PBE0-D3(BJ)//ωB97X-D3(BJ) gives the gas-phase dissociation Si(vinyl)F → SiF + C2H3 (remark: not checked against measurements) a bond dissociation energy D_0 of 3.57 eV.

LAK on r2SCAN geometries predicts that InGaZnO4 (space group R3m) doped with 3.1×10²¹ cm⁻³ Al on 25% of the Zn sites (gallium and zinc occupying different crystal layers, neutral dopant superlattice, r2SCAN cell parameters of the undoped host, SOC excluded) (remark: not checked against measurements; the valence band edge is ill-defined) has a doping-induced shift of the lowest VBM-derived level of -0.859 eV, a spectral weight in the lowest-energy level arising from valence band edge splitting of 14 %, a ΔE on doping of the 2nd-lowest split VBM level of -0.387 eV and a spectral weight of the second-lowest sublevel of the split valence band edge of 49 %.

CCSD(T) with measured sublimation enthalpies and rev-vdW-DF2's formation energy of the solid predicts that the reaction of gaseous Pt(CH2CHCH2)2 with 1/3 Si3H8(g) to give solid PtSi, 2 CH3CHCH2(g) and 1/3 H2(g) has an enthalpy change of the reaction at 298 K of -3.63 eV.

RPBE gives Ru (#194) an average volume per atom of 14.0 Å^3/atom.

transition-state theory on optB88-vdW//r2SCAN+rVV10 predicts that the reaction Mo(CO)6 → Mo(CO)5* + CO* at a full inhibitor layer of methanethiol (bound by MeSH → CH3S* + ½ H2; 7.8 per nm²), less one molecule per cell, on Mo(110) (clean surface) (lateral cell area 1.54 nm², under 10 Pa of gas) (remark: not checked against measurements; from a constrained structure, not a true saddle; other bonds change too; the inhibitors move aside, over an unknown barrier; with estimated vibrations) has a log10 of the net turnover frequency in s⁻¹ at 150 °C, neglecting competing reactions of -20.9, a log10 of the net turnover frequency in s⁻¹ at 250 °C, neglecting competing reactions of -17.6 and a log10 of the net turnover frequency in s⁻¹ at 350 °C, neglecting competing reactions of -15.3.

ωB97M-V//ωB97X-D3(BJ) predicts that the gas-phase fragmentation reaction [Hf(SH)4]⁺ → [SH]⁺ + Hf(SH)3 (remark: not checked against measurements) has a reaction energy for dissociation at 0 K of 5.29 eV.

HSE06 on r2SCAN+rVV10 geometries predicts that P42/nmc ZrO2 containing 12.5 cation% La, 6.25 cation% Si and compensating vacancies on 3.12% of O sites (stress-free, Zr26La4Si2O62 SQS supercell, one configuration) (remark: not checked against measurements; the tetragonal cell is distorted, and is tetragonal only on average) has a calculated Eg (counting any defect levels) of 5.33 eV.

PBE0-D3(BJ)//ωB97X-D3(BJ) gives the gas-phase dissociative ionization e⁻ + α-terpinene → C10H15 (SMILES C[C](C)C1=CC=C(C)CC1) + H⁺ + 2 e⁻ (parent molecule: 1-isopropyl-4-methyl-1,3-cyclohexadiene) a minimum energy thermochemically required for the reaction at 0 K of 16.67 eV.

optB88-vdW//rev-vdW-DF2 gives *CH3OH → *CH2OH + *H on CoSi2(111) (Si-terminated) (remark: the same calculation in rev-vdW-DF2 missed its lab check) an intrinsic activation energy of the surface step, from the adsorbed reactant of 1.47 eV and an ETS − E(gas-phase reactant) of 0.91 eV.

B2GP-PLYP-D3(BJ)//ωB97X-D3(BJ) predicts that the gas-phase dissociative ionization e⁻ + PS → P⁺ + S + 2 e⁻ (remark: not checked against measurements) has a minimum energy thermochemically required for the reaction at 0 K of 14.73 eV.

PBE0-D3(BJ) gives gaseous YCl3(NHMe2) a dipole moment of 5.37 D, a highest occupied molecular orbital eigenvalue, ε_HOMO of -8.54 eV, a calculated H-L gap of 7.61 eV, a zero-point vibrational energy of 258.6 kJ/mol, a standard absolute molar entropy, 298 K of 456 J/(mol K) and a harmonic ν̃ of the most intense IR band of 361 cm^-1.

optB88-vdW//r2SCAN+rVV10 predicts that the reaction C6H4N3* + H2 → benzotriazole + H* at a full inhibitor layer of benzotriazole (bound by benzotriazole → C6H4N3* + ½ H2; 4.7 per nm²) on bare Cu(111) (1.48 nm² cell) (remark: r2SCAN+rVV10 missed its lab check on layers' densities and losses) has an ETS − E(separated reactants) of 0.61 eV, a largest barrier from a minimum on the path itself of 0.37 eV and an energy of the adsorbed products relative to the separated reactants of -0.32 eV.

DFT-r2SCAN predicts that an O atom (bonded to 1 In, 2 Ga and 1 Zn; 3.46 Å from the defect) at interstitial H (charge -1; as H on metal; nearest metals In at 1.7 Å, Ga at 2.9 Å, In at 2.9 Å, Ga at 3.4 Å and Ga at 3.5 Å) in low-density a-InGaZnO4 (ρ = 5.53 g/cm³) (remark: not checked against measurements; a learned potential made the glass; usually not the lowest form at this charge; includes a lasting rearrangement of the glass; without the cell's charged background, about 0.2 eV higher per unit of positive charge; with the core hole its sign may differ) has an O 1s XPS binding energy shift (initial-state approximation) referenced to the mean of all O sites in the defect-free film of 0.71 eV and a change in the atom's initial-state O 1s binding energy on introducing the defect of 0.04 eV.

PBE0-D3(BJ) gives gaseous TiCl3(OEt) a coordination bond length Ti-Cl, central atom to ligand of 2.190 Å, a coordination bond length Ti-O, central atom to ligand of 1.716 Å, an IAO charge on the central Ti of 1.26 e and a q(Ti) of the central atom from Bader analysis of 2.14 e.

B2GP-PLYP-D3(BJ)//ωB97X-D3(BJ) gives the gas-phase dissociative electron attachment e⁻ + Zn(OEt) → Zn + OEt⁻ (remark: not checked against measurements) a minimum energy thermochemically required for the reaction at 0 K of -0.40 eV.

HSE06 + Boltzmann transport with a constant mean free path predicts that Mg3In (P63/mmc) (r2SCAN structure) (remark: not checked against measurements) has a transverse orbital magnetoresistance Δρ/ρ at Bλ = 100 T nm (averaged over three axes) of 4.8 %, a transverse orbital magnetoresistance Δρ/ρ at Bλ = 1000 T nm (averaged over three axes) of 82 %, an orbital magnetoresistance with field parallel to current (average of three axes, B times mean free path = 100 T nm) of 2.5 % and an orbital magnetoresistance with field parallel to current (average of three axes, B times mean free path = 1000 T nm) of 31 %.